Task: estimate the r2SCAN+rVV10 shifted to the HSE06 gap result for C₉H₂₀N₄ in #36.
Answer: refractive index n along [100] at λ = 589 nm 1.58, refractive index along the b axis at 589 nm 1.63 and refractive index along the c axis at 589 nm 1.78

Q: What does r2SCAN+U+rVV10 shifted to the HSE06 gap give for TlMgMnCl₅ in #15?
A: The index of refraction at 589 nm along a principal axis tilted 33° from a is 1.81, the refractive index along the b axis at 589 nm is 1.85 and the principal refractive index at 589 nm (axis inclined 53° to c) is 1.86.

Task: estimate the r2SCAN shifted to the HSE06 gap + spin-orbit coupling result for Bi3Mg2Nb3O14 in R-3m.
Answer: ordinary refractive index at 589 nm 2.55 and refractive index along the c axis at 589 nm 2.74

Q: What does r2SCAN+U+rVV10 shifted to the HSE06 gap give for K₂MnSnI₆ in #148?
A: The ordinary refractive index at 589 nm is 2.42 and the refractive index along the c axis at 589 nm is 2.38.

Q: What does r2SCAN shifted to the HSE06 gap give for Cs2Ce(AsO4)2 in I41/amd?
A: The ordinary refractive index at 589 nm is 1.88 and the refractive index along the c axis at 589 nm is 1.93.

Task: estimate the r2SCAN shifted to the HSE06 gap result for Li2MnAlS4 in P2/m.
Answer: index of refraction at 589 nm along a principal axis tilted 19° from a 2.04, refractive index along the b axis at 589 nm 2.78 and principal refractive index at 589 nm (axis inclined 39° to c) 2.81

Q: What does r2SCAN+rVV10 shifted to the HSE06 gap give for C7H5Br2NO in P212121?
A: The refractive index n along [100] at λ = 589 nm is 1.72, the refractive index along the b axis at 589 nm is 1.90 and the refractive index along the c axis at 589 nm is 1.93.

Task: estimate the r2SCAN+rVV10 shifted to the HSE06 gap result for LiCu2TaSe4 in P-42m.
Answer: ordinary refractive index at 589 nm 2.70 and refractive index along the c axis at 589 nm 2.45